DFT results

[r2SCAN] Ca6PdAu5 [C2/m]: density of states within about 0.4 eV of the Fermi level = 0.550 states/eV per atom
[HSE06] YScSb₂ [P3̄m1], neutral Sc monovacancy (V_{Sc}), 36-atom cell: density of states within about 0.4 eV of the Fermi level = 0.254 states/eV per atom
[LDA] Ta₃AlC [Cmcm], Hf-on-Ta substitution (Hf_{Ta}) (15-fold site), 16.7% Hf: density of states within about 0.4 eV of the Fermi level = 0.424 states/eV per atom
[optB88-vdW] TaMoN₂ [P2]: density of states within about 0.4 eV of the Fermi level = 0.399 states/eV per atom
[optPBE-vdW] V₂Al₃ [C2/m], Ge-on-Al substitution (Ge_{Al}) (14-fold site), 16.7% Ge (remark: doubtful: the average over energy may be far from the value at the Fermi level itself, and can even change the other way): density of states within about 0.4 eV of the Fermi level = 0.544 states/eV per atom
[PBEsol] Si₈C₇Ge [Pmm2], neutral C monovacancy (V_{C}) (site 3 of 5), 32-atom cell: density of states within about 0.4 eV of the Fermi level = 0.098 states/eV per atom
[r2SCAN] V5MoSi2 [P-4m2], Ti substituting for V (site 1 of 2), 1 in 20: density of states within about 0.4 eV of the Fermi level = 1.023 states/eV per atom
[r2SCAN] marcasite-type ruthenium dinitride, Cl-on-N substitution (Cl_{N}), 1 in 16: density of states within about 0.4 eV of the Fermi level = 0.397 states/eV per atom